Computed values

r2SCAN run on BaZn2Ge2 [Fmmm, #69] finished: ρ(300 K) = 40 micro-ohm cm
r2SCAN run on Na2BaS2 [I4/mmm, #139] finished: hole effective mass (harmonic mean over directions) = 0.794 m0
vdW-DF3-opt2 run on Cs2HgF5 [P4/mmm, #123] finished: atomic volume = 23 Å³/atom
r2SCAN run on sodium monouranate [I4/mmm, #139] finished: formation energy per atom = -2.7 eV/atom; vs measured: Na2UO4 (β): formation enthalpy = -1884.6 kJ/mol (298.15 K, solution calorimetry)
LDA run on Sc2Cu3In2 [R-3m, #166] (remark: doubtful: it includes the strain energy of another functional's geometry) finished: formation energy per atom = -0.2 eV/atom
SG4 run on Sc2ZnAl [P4/mmm] (remark: without LO-TO splitting) finished: highest phonon wavenumber at q = 0 (without LO–TO splitting) = 279 1/cm
PET-MAD-S 1.6 (machine-learned potential) run on WNbCSn [P-6m2, #187] finished: bulk modulus B = 153 GPa
PBEsol run on LiTiRhPb [F-43m, #216] finished: Poisson's ratio (Hill) = 0.333, longitudinal acoustic velocity (polycrystalline average) = 4.490 km/s, speed of sound (shear waves, polycrystal) = 2.248 km/s, θD from the mean sound velocity = 299.5 K
PBEsol run on Na2Li2SrP2 [R-3m, #166] finished: bulk modulus B = 37 GPa
SevenNet-0 (machine-learned potential) run on ordered Zn0.5Hg0.5Se0.25S0.75 [P1, #1] finished: atomic volume = 24 Å³/atom
HSE06 run on Cs2K2Mg4SbAs3 [I4mm], -1.5% biaxial strain in the (001) plane finished: calculated VBM–CBM gap = 1.6 eV
MACE-MPA-0 (machine-learned potential) run on BiSb3Ge2O10 [P1, #1] finished: atomic volume = 16 Å³/atom